Calculated properties

Cu$_{3}$F$_{12}$K$_{2}$Rh (P$\bar{1}$) was studied in r2SCAN+U, where its μ_0M_s equals 0.088 T.
Within r2SCAN with HSE06 band edges, O on F's site in KY3F10 (Fm-3m) (site 32f at 0.39 0.39 0.39, in the growth that favours it most) is found to have a defect formation enthalpy with the Fermi energy at midgap of 0.96 eV.
Within r2SCAN, the Mössbauer hyperfine parameters of 197Au in AuC$_{2}$ZnZr$_{4}$ (P$\bar{6}$m2) is found to have a quadrupole splitting (QS) at the Au site of -2.61 mm/s, an EFG V$_{zz}$ (Au) of -24.6 ×10²¹ V/m² and an asymmetry parameter η of the Au EFG tensor of 0.00.
Within r2SCAN+rVV10, Ba$_{5}$N$_{5}$Re (C2/m) is found to have a magnetic moment of 0.00 Bohr magnetons per atom.
Within r2SCAN, Zr6BCl14 (Cmce) is found to have an electron density-of-states effective mass of 13 m_e, a CB effective density of states at room temperature of 1.2e+21 cm^-3, a CB1–CB2 separation within the CBM spin channel of 0.00 eV, an effective mass of a hole (m*$_{h}$) of 3.8 m_e, a hole density-of-states effective mass of 4.6 m_e and an effective density of states in the valence band at room temperature of 2.5e+20 cm^-3.
A native In interstitial in ordered In$_{0.75}$Ga$_{0.25}$P (P$\bar{4}$3m) (in the growth environment that most promotes this defect) was studied in r2SCAN with HSE06 band edges, where its E$_{form}$ at the VBM (q = +3) equals 0.72 eV, its E$_{form}$ at the VBM (q = +2) equals 1.07 eV, its E$_{form}$ at the VBM (q = +1) equals 1.70 eV and its E$_{form}$ at the VBM (q = 0) equals 3.26 eV.
Within r2SCAN with spin–orbit coupling, iron(III) oxyfluoride (FeOF) (P2$_{1}$/c) is found to have a magnetocrystalline anisotropy constant of 0.66 MJ/m³ and a magnetocrystalline energy of 0.14 meV per magnetic atom.
Within r2SCAN, the Mössbauer hyperfine parameters of 197Au in AuNi$_{2}$Ti (Pmmn) is found to have a quadrupole splitting (QS) at the Au site of 1.98 mm/s, an EFG V$_{zz}$ (Au) of 18.5 ×10²¹ V/m² and an asymmetry parameter η of the Au EFG tensor of 0.27.